Relaxed structures from a DFT study of the reaction S-H* + Ti(NMe2)4 → S-Ti(NMe2)3* + HNMe2 (first ligand exchange) on zinc-blende ZnS(110), with one H2S for each top Zn, a third of them split into SH and H

They can include metastable forms and reference structures, such as a clean host or a free molecule. Learned potentials proposed many of the starting structures, and made any amorphous part.

A slab (C8H36N4S36TiZn30), relaxed in r2SCAN+rVV10 with the first 24 atoms held:
115
Lattice="11.3905 0 0 0 10.7391 0 0 0 30" pbc="T T F"
S 1.895 3.932 6.009
S 5.694 3.935 6.002
S 9.492 3.94 6
S 1.895 9.301 6.009
S 5.688 9.309 6
S 9.487 9.304 6.002
Zn 0.001 4.998 6.58
Zn 3.793 4.993 6.576
Zn 7.592 4.996 6.572
Zn 3.789 10.368 6.58
Zn 7.589 10.366 6.572
Zn 11.387 10.363 6.576
Zn 5.689 2.686 7.943
Zn 9.492 2.686 7.937
Zn 5.689 8.055 7.937
Zn 9.491 8.056 7.943
Zn 1.89 2.691 7.958
Zn 1.901 8.06 7.958
S 3.791 1.343 8.073
S 7.591 1.341 8.067
S 11.386 1.336 8.069
S -0.001 6.712 8.073
S 3.794 6.706 8.069
S 7.59 6.71 8.067
S 1.893 4.006 9.916
S 5.71 4.016 9.895
S 9.492 3.992 9.928
S 1.879 9.384 9.91
S 5.695 9.365 9.912
S 9.484 9.363 9.927
Zn 3.793 5.347 9.977
Zn 7.618 5.37 9.981
Zn 11.38 5.357 9.987
Zn 3.801 10.71 9.968
Zn 7.593 10.724 9.982
Zn 11.358 10.736 9.984
Zn 5.689 2.612 11.727
Zn 1.899 7.98 11.743
S 3.782 1.328 11.831
S 7.599 1.312 11.886
S 11.378 1.352 11.858
Zn 1.896 2.722 11.858
Zn 9.466 2.726 11.893
S 3.806 6.701 11.851
S 7.602 6.723 11.86
S 11.374 6.691 11.887
Zn 5.693 8.094 11.867
Zn 9.508 8.103 11.892
S 5.621 4.132 13.554
S 1.983 9.508 13.581
Zn 11.319 5.205 13.687
Zn 7.676 5.325 13.693
Zn 7.647 10.565 13.693
Zn 11.309 10.7 13.694
Zn 4.047 0.094 13.795
S 1.839 3.956 13.787
Zn 3.576 5.454 13.809
S 5.741 9.304 13.815
S 9.432 3.907 13.876
S 9.551 9.281 13.874
H 5.525 3.256 14.588
H 2.045 8.664 14.635
H 3.306 2.455 14.93
H 0.718 2.428 15.004
H 6.893 7.78 15.042
H 8.22 2.253 15.235
H 4.237 7.735 15.2
H 10.874 7.669 15.231
S 3.987 1.486 15.586
S 0.167 1.354 15.667
S 3.629 6.656 15.741
S 7.389 6.677 15.695
H 1.259 6.822 15.739
S 7.731 1.102 15.776
H 6.43 1.518 15.812
S 11.314 6.501 15.774
H 6.119 6.268 15.978
H 1.402 0.959 16.08
H 5.359 9.57 16.789
H 6.771 3.732 16.944
H 2.944 3.867 16.949
H 5.009 3.934 16.908
H 2.793 9.551 16.86
H 1.2 3.676 17.136
C 5.862 3.794 17.574
C 2.153 3.732 17.688
C 2.904 9.768 17.938
C 5.302 9.79 17.87
H 6.191 10.366 18.142
H 5.965 4.711 18.178
N 4.104 10.519 18.205
H 2.11 4.646 18.304
H 2.02 10.326 18.262
N 5.709 2.622 18.399
H 5.348 8.823 18.394
N 2.369 2.549 18.49
H 2.906 8.797 18.455
Ti 4.065 1.628 18.71
H 7.781 2.302 18.655
H 0.322 2.181 18.849
C 6.867 2.446 19.253
C 1.262 2.339 19.4
H 6.745 1.576 19.898
H 7.035 3.324 19.895
H 1.438 1.466 20.031
H 1.105 3.207 20.06
N 4.123 1.388 20.604
H 4.04 3.48 20.78
H 4.212 10.052 20.773
C 4.209 0.197 21.409
C 4.108 2.59 21.412
H 5.124 0.188 22.022
H 5.02 2.679 22.021
H 3.361 0.119 22.108
H 3.251 2.602 22.102

A slab (C8H36N4S36TiZn30), relaxed in r2SCAN+rVV10 with the first 24 atoms held:
115
Lattice="11.3905 0 0 0 10.7391 0 0 0 30" pbc="T T F"
S 1.895 3.932 6.009
S 5.694 3.935 6.002
S 9.492 3.94 6
S 1.895 9.301 6.009
S 5.688 9.309 6
S 9.487 9.304 6.002
Zn 0.001 4.998 6.58
Zn 3.793 4.993 6.576
Zn 7.592 4.996 6.572
Zn 3.789 10.368 6.58
Zn 7.589 10.366 6.572
Zn 11.387 10.363 6.576
Zn 5.689 2.686 7.943
Zn 9.492 2.686 7.937
Zn 5.689 8.055 7.937
Zn 9.491 8.056 7.943
Zn 1.89 2.691 7.958
Zn 1.901 8.06 7.958
S 3.791 1.343 8.073
S 7.591 1.341 8.067
S 11.386 1.336 8.069
S -0.001 6.712 8.073
S 3.794 6.706 8.069
S 7.59 6.71 8.067
S 1.89 4 9.923
S 5.707 4.013 9.901
S 9.494 3.998 9.922
S 1.88 9.387 9.908
S 5.694 9.368 9.906
S 9.486 9.357 9.933
Zn 3.787 5.343 9.971
Zn 7.616 5.366 9.977
Zn 11.385 5.362 9.99
Zn 3.8 10.715 9.975
Zn 7.595 10.72 9.977
Zn 11.358 10.735 9.981
Zn 5.689 2.61 11.734
Zn 1.897 7.99 11.748
S 3.783 1.329 11.847
S 3.798 6.697 11.837
S 7.603 1.319 11.874
S 11.378 1.354 11.852
Zn 1.897 2.727 11.877
Zn 9.473 2.726 11.876
S 7.597 6.719 11.855
S 11.381 6.683 11.899
Zn 5.686 8.086 11.851
Zn 9.509 8.093 11.901
S 5.607 4.133 13.572
S 1.958 9.523 13.581
Zn 11.365 5.179 13.693
Zn 7.656 5.336 13.695
Zn 7.647 10.572 13.674
Zn 11.284 10.703 13.689
Zn 4.016 0.09 13.808
S 1.861 3.906 13.835
Zn 3.543 5.438 13.794
S 5.74 9.317 13.783
S 9.429 3.925 13.853
S 9.533 9.279 13.882
H 5.513 3.302 14.635
H 2.039 8.658 14.621
H 4.267 7.802 14.917
H 6.879 7.794 15.006
H 1.07 2.188 15.155
H 10.518 2.222 15.243
H 7.96 2.336 15.176
H 10.8 7.618 15.241
S 3.968 1.446 15.635
S 3.624 6.823 15.596
S 7.576 1.161 15.736
S 0.097 1.36 15.66
H 6.208 1.422 15.658
S 7.419 6.714 15.67
S 11.286 6.465 15.777
H 1.204 6.866 15.787
H 6.175 6.326 16.067
H 4.259 0.49 16.535
H 2.318 4.187 16.807
H 4.865 4.183 16.906
H 4.788 9.109 16.928
H 2.693 9.26 16.924
H 0.931 9.093 16.962
H 6.519 8.993 17.231
C 1.837 9.155 17.594
C 5.533 9.035 17.723
C 2.346 4.416 17.886
C 4.744 4.388 17.984
H 1.456 4.999 18.136
N 3.542 5.138 18.248
H 1.746 10.09 18.171
H 5.625 4.938 18.328
H 5.514 9.973 18.306
H 2.281 3.451 18.413
N 1.97 8 18.447
H 4.732 3.41 18.49
N 5.302 7.875 18.55
H 11.282 7.71 18.684
Ti 3.591 6.977 18.773
H 7.344 7.509 18.943
C 0.8 7.852 19.29
C 6.398 7.683 19.479
H 0.634 8.743 19.916
H 0.905 6.99 19.95
H 6.21 6.826 20.126
H 6.55 8.565 20.122
N 3.526 6.728 20.665
H 3.426 4.653 20.827
H 3.61 8.819 20.844
C 3.445 5.534 21.467
C 3.549 7.928 21.475
H 2.539 5.528 22.094
H 2.644 8.016 22.094
H 4.303 5.448 22.152
H 4.414 7.939 22.156

A slab (C8H36N4S36TiZn30), relaxed in r2SCAN+rVV10 with the first 24 atoms held:
115
Lattice="11.3905 0 0 0 10.7391 0 0 0 30" pbc="T T F"
S 1.895 3.932 6.009
S 5.694 3.935 6.002
S 9.492 3.94 6
S 1.895 9.301 6.009
S 5.688 9.309 6
S 9.487 9.304 6.002
Zn 0.001 4.998 6.58
Zn 3.793 4.993 6.576
Zn 7.592 4.996 6.572
Zn 3.789 10.368 6.58
Zn 7.589 10.366 6.572
Zn 11.387 10.363 6.576
Zn 5.689 2.686 7.943
Zn 9.492 2.686 7.937
Zn 5.689 8.055 7.937
Zn 9.491 8.056 7.943
Zn 1.89 2.691 7.958
Zn 1.901 8.06 7.958
S 3.791 1.343 8.073
S 7.591 1.341 8.067
S 11.386 1.336 8.069
S -0.001 6.712 8.073
S 3.794 6.706 8.069
S 7.59 6.71 8.067
S 1.89 3.999 9.925
S 5.71 4.013 9.9
S 9.492 3.995 9.922
S 1.877 9.386 9.906
S 5.691 9.371 9.904
S 9.489 9.359 9.935
Zn 11.359 0.001 9.985
Zn 3.789 5.339 9.967
Zn 7.618 5.367 9.976
Zn 11.382 5.358 9.992
Zn 3.797 10.716 9.976
Zn 7.595 10.719 9.977
Zn 5.69 2.613 11.736
Zn 1.892 7.968 11.73
S 3.783 1.333 11.848
S 3.804 6.692 11.834
S 7.597 6.732 11.846
Zn 5.685 8.093 11.85
S 7.602 1.319 11.874
S 11.377 1.364 11.855
Zn 1.9 2.736 11.888
Zn 9.466 2.737 11.888
S 11.378 6.664 11.911
Zn 9.519 8.088 11.898
S 5.603 4.147 13.568
S 1.963 9.5 13.551
Zn 11.339 5.148 13.715
Zn 7.665 5.339 13.675
Zn 7.653 10.574 13.668
Zn 11.301 10.697 13.666
Zn 4.006 0.085 13.799
Zn 3.511 5.443 13.789
S 5.743 9.327 13.781
S 1.849 3.893 13.857
S 9.405 3.91 13.868
S 9.545 9.284 13.881
H 5.57 3.31 14.626
H 2.05 8.636 14.595
H 4.267 7.814 14.927
H 6.858 7.804 14.989
H 8.096 2.318 15.196
H 3.392 2.397 15.161
H 10.78 7.598 15.234
S 7.441 6.742 15.645
S 3.592 6.843 15.585
S 0.199 1.278 15.706
S 3.914 1.289 15.734
H 6.331 1.459 15.744
S 7.667 1.149 15.753
H 1.574 1.2 15.775
S 11.271 6.455 15.788
H 1.187 6.86 15.771
H 6.228 6.337 16.104
H 0.042 0.212 16.518
H 2.335 4.169 16.797
H 4.902 4.169 16.82
H 0.858 8.977 17.049
H 4.676 9.222 16.951
H 2.605 9.256 16.969
H 6.428 9.082 17.087
C 1.777 9.086 17.659
C 5.49 9.096 17.666
C 2.407 4.378 17.878
C 4.807 4.362 17.904
H 5.695 4.913 18.228
H 1.522 4.951 18.168
N 3.61 5.105 18.204
H 1.653 10.004 18.259
H 5.523 9.997 18.301
H 2.369 3.406 18.393
H 4.814 3.38 18.4
N 5.332 7.889 18.446
N 1.99 7.927 18.484
Ti 3.655 6.947 18.721
H 7.399 7.569 18.733
H 11.327 7.548 18.797
C 6.473 7.691 19.317
C 0.862 7.717 19.37
H 6.34 6.801 19.934
H 1.027 6.85 20.01
H 6.628 8.549 19.99
H 0.687 8.59 20.019
N 3.675 6.691 20.615
H 3.587 4.614 20.768
H 3.766 8.781 20.809
C 3.617 5.493 21.412
C 3.72 7.885 21.433
H 4.489 5.408 22.079
H 2.724 5.48 22.058
H 4.6 7.889 22.094
H 2.829 7.968 22.075

A slab (C8H36N4S36TiZn30), relaxed in r2SCAN+rVV10 with the first 24 atoms held:
115
Lattice="11.3905 0 0 0 10.7391 0 0 0 30" pbc="T T F"
S 1.895 3.932 6.009
S 5.694 3.935 6.002
S 9.492 3.94 6
S 1.895 9.301 6.009
S 5.688 9.309 6
S 9.487 9.304 6.002
Zn 0.001 4.998 6.58
Zn 3.793 4.993 6.576
Zn 7.592 4.996 6.572
Zn 3.789 10.368 6.58
Zn 7.589 10.366 6.572
Zn 11.387 10.363 6.576
Zn 5.69 2.686 7.943
Zn 9.492 2.686 7.937
Zn 5.688 8.055 7.937
Zn 9.491 8.056 7.943
Zn 1.89 2.691 7.958
Zn 1.901 8.06 7.958
S 3.791 1.343 8.074
S 7.591 1.341 8.067
S 11.386 1.336 8.069
S -0.001 6.712 8.073
S 3.794 6.706 8.069
S 7.59 6.71 8.067
S 1.894 3.992 9.937
S 5.703 4.012 9.899
S 9.494 3.992 9.918
S 1.876 9.392 9.9
S 5.692 9.374 9.909
S 9.489 9.362 9.927
Zn 11.358 0.011 10.001
Zn 3.785 5.346 9.979
Zn 11.388 5.349 9.98
Zn 7.615 5.358 9.97
Zn 3.795 10.717 9.971
Zn 7.598 10.721 9.976
Zn 5.686 2.603 11.728
Zn 1.889 7.986 11.724
S 3.773 1.332 11.844
S 3.807 6.721 11.843
S 7.593 6.725 11.836
S 7.606 1.322 11.87
S 11.379 1.333 11.894
Zn 1.875 2.727 11.911
Zn 9.491 2.716 11.871
S 11.382 6.675 11.881
Zn 5.703 8.106 11.861
Zn 9.516 8.092 11.885
S 5.602 4.141 13.552
S 1.919 9.49 13.565
Zn 11.379 5.164 13.668
Zn 7.673 5.334 13.657
Zn 7.689 10.59 13.678
Zn 3.938 10.736 13.728
Zn 11.233 0.054 13.849
S 9.439 3.947 13.829
Zn 3.55 5.458 13.778
S 5.76 9.339 13.806
S 1.88 3.923 13.866
S 9.535 9.249 13.866
H 5.425 3.29 14.592
H 2.065 8.628 14.594
H 8.671 2.342 15.043
H 6.898 7.813 14.99
H 4.292 7.756 15.126
H 10.815 7.676 15.165
H 0.717 2.237 15.257
H 6.769 1.97 15.498
S 4.065 1.269 15.664
S 7.946 1.333 15.663
S 11.304 6.534 15.736
S 3.666 6.707 15.709
S 7.387 6.71 15.656
H 1.231 6.893 15.67
S 11.387 1.221 15.785
H 5.232 0.671 15.939
H 6.106 6.314 15.922
H 2.986 3.901 16.733
H 2.931 9.41 16.814
H 5.46 4.078 17.013
H 5.106 9.422 16.969
H 1.643 0.589 17.135
H 6.83 9.749 17.161
H 1.313 9.005 17.412
C 2.262 9.487 17.669
C 5.876 9.665 17.702
C 2.929 3.606 17.79
H 2.084 2.907 17.874
N 2.043 0.168 18
C 5.324 3.815 18.075
N 4.158 2.99 18.241
N 5.569 0.146 18.421
Ti 3.939 1.138 18.444
H 6.218 3.291 18.415
H 2.678 4.492 18.39
H 5.97 8.81 18.39
H 2.702 8.96 18.518
H 5.233 4.759 18.63
H 0.046 10.635 18.632
H 7.562 0.669 18.86
C 0.985 0.306 19.016
H 0.833 1.358 19.251
C 6.612 0.47 19.375
H 1.276 10.519 19.923
H 6.344 1.354 19.956
H 6.78 10.38 20.078
N 3.641 1.067 20.346
H 4.146 9.768 20.447
H 3.15 3.077 20.649
C 3.786 10.574 21.09
C 3.204 2.142 21.205
H 2.838 10.249 21.546
H 2.212 1.939 21.641
H 4.506 10.693 21.914
H 3.897 2.281 22.05

A slab (H12S36Zn30), relaxed in r2SCAN+rVV10 with the first 24 atoms held:
78
Lattice="11.3905 0 0 0 10.7391 0 0 0 30" pbc="T T F"
S 1.895 3.932 6.009
S 5.694 3.935 6.002
S 9.492 3.94 6
S 1.895 9.301 6.009
S 5.688 9.309 6
S 9.487 9.304 6.002
Zn 0.001 4.998 6.58
Zn 3.793 4.993 6.576
Zn 7.592 4.996 6.572
Zn 3.789 10.368 6.58
Zn 7.589 10.366 6.572
Zn 11.387 10.363 6.576
Zn 5.689 2.686 7.943
Zn 9.492 2.686 7.937
Zn 5.689 8.055 7.937
Zn 9.491 8.056 7.943
Zn 1.89 2.691 7.958
Zn 1.901 8.06 7.958
S 3.791 1.343 8.073
S 7.591 1.341 8.067
S 11.386 1.336 8.069
S -0.001 6.712 8.073
S 3.794 6.706 8.069
S 7.59 6.71 8.067
S 1.893 4.002 9.922
S 5.707 4.013 9.901
S 9.491 3.994 9.923
S 1.881 9.386 9.909
S 5.692 9.367 9.912
S 9.486 9.363 9.926
Zn 3.791 5.345 9.976
Zn 7.616 5.367 9.976
Zn 11.381 5.355 9.984
Zn 3.801 10.717 9.977
Zn 7.592 10.722 9.978
Zn 11.36 10.735 9.981
Zn 5.689 2.609 11.734
Zn 1.899 7.979 11.74
S 7.597 6.725 11.849
S 3.783 1.328 11.852
S 7.6 1.314 11.878
S 11.38 1.358 11.851
Zn 1.899 2.727 11.874
Zn 9.467 2.727 11.884
S 3.805 6.698 11.85
S 11.377 6.685 11.884
Zn 5.688 8.098 11.868
Zn 9.508 8.095 11.887
S 5.614 4.135 13.568
S 1.973 9.507 13.571
Zn 11.331 5.196 13.684
Zn 7.68 5.33 13.677
Zn 7.647 10.567 13.682
Zn 11.296 10.701 13.678
Zn 4.03 0.101 13.821
S 1.85 3.942 13.817
Zn 3.561 5.47 13.819
S 5.739 9.312 13.812
S 9.433 3.91 13.863
S 9.544 9.279 13.865
H 5.543 3.289 14.62
H 2.04 8.664 14.626
H 0.721 2.418 15.011
H 6.87 7.787 15.01
H 8.143 2.298 15.2
H 3.343 2.383 15.196
H 10.833 7.666 15.202
H 4.242 7.754 15.195
S 0.182 1.332 15.666
S 3.98 1.321 15.735
H 6.354 1.487 15.715
S 3.611 6.689 15.734
S 7.399 6.698 15.666
H 1.233 6.854 15.716
S 7.682 1.141 15.75
S 11.295 6.51 15.753
H 1.434 0.897 15.98
H 6.142 6.271 15.971

A slab (C6H29N3S36TiZn30), relaxed in r2SCAN+rVV10 with the first 24 atoms held:
105
Lattice="11.3905 0 0 0 10.7391 0 0 0 30" pbc="T T F"
S 1.895 3.932 6.009
S 5.694 3.935 6.002
S 9.492 3.94 6
S 1.895 9.301 6.009
S 5.688 9.309 6
S 9.487 9.304 6.002
Zn 0.001 4.998 6.58
Zn 3.793 4.993 6.576
Zn 7.592 4.996 6.572
Zn 3.789 10.368 6.58
Zn 7.589 10.366 6.572
Zn 11.387 10.363 6.576
Zn 5.69 2.686 7.943
Zn 9.492 2.686 7.937
Zn 5.688 8.055 7.937
Zn 9.491 8.056 7.943
Zn 1.89 2.691 7.958
Zn 1.901 8.06 7.958
S 3.791 1.343 8.074
S 7.591 1.341 8.067
S 11.386 1.336 8.069
S -0.001 6.712 8.073
S 3.794 6.706 8.069
S 7.59 6.71 8.067
S 1.891 3.993 9.936
S 5.704 4.017 9.893
S 9.495 3.992 9.925
S 1.877 9.389 9.906
S 5.688 9.368 9.913
S 9.49 9.361 9.926
Zn 11.359 0.007 9.993
Zn 3.783 5.348 9.98
Zn 7.615 5.36 9.969
Zn 11.387 5.354 9.985
Zn 3.796 10.715 9.97
Zn 7.593 10.714 9.97
Zn 5.693 2.614 11.725
Zn 1.896 7.995 11.744
S 3.78 1.341 11.831
S 7.584 6.74 11.825
S 7.601 1.31 11.863
S 11.375 1.334 11.886
Zn 1.882 2.725 11.904
Zn 9.475 2.716 11.883
S 3.795 6.705 11.855
S 11.388 6.677 11.893
Zn 5.675 8.106 11.874
Zn 9.514 8.078 11.876
S 5.616 4.154 13.54
Zn 7.673 5.35 13.642
S 1.982 9.523 13.581
Zn 11.363 5.153 13.675
Zn 7.665 10.556 13.656
Zn 11.274 10.68 13.739
Zn 4.03 0.128 13.791
S 9.419 3.941 13.839
Zn 3.547 5.426 13.793
S 5.734 9.326 13.826
S 1.859 3.896 13.87
S 9.529 9.232 13.868
H 5.492 3.309 14.594
H 2.079 8.658 14.613
H 8.319 2.352 15.037
H 6.855 7.807 15.005
H 4.249 7.71 15.198
H 10.842 7.664 15.186
H 0.811 2.205 15.267
H 6.436 1.666 15.472
S 7.734 1.259 15.631
S 4.061 1.514 15.603
S 7.398 6.715 15.649
S 11.306 1.263 15.675
S 3.622 6.638 15.731
H 1.255 6.851 15.691
S 11.314 6.516 15.753
H 6.147 6.266 15.951
H 4.644 0.596 16.393
H 3.29 9.482 16.848
H 1.547 9.218 16.979
H 2.278 2.76 17.409
H 1.224 4.165 17.614
C 2.455 9.434 17.559
Ti 0.686 0.811 17.953
C 1.694 3.328 18.147
H 8.701 10.398 18.127
H 9.398 1.274 18.225
H 2.628 8.576 18.223
N 2.308 10.671 18.294
H 4.369 0.319 18.515
C 9.404 0.284 18.69
H 10.126 8.437 18.68
N 10.737 10.451 18.68
N 0.7 2.484 18.792
H 2.406 3.738 18.876
C 3.448 0.26 19.112
H 0.397 8.727 19.232
C 10.773 9.121 19.245
H 10.731 4.01 19.289
H 3.296 1.22 19.605
H 9.025 0.386 19.717
C 11.275 3.177 19.755
H 3.608 10.234 19.884
H 10.55 2.495 20.2
H 10.419 9.129 20.284
H 0.5 3.596 20.562
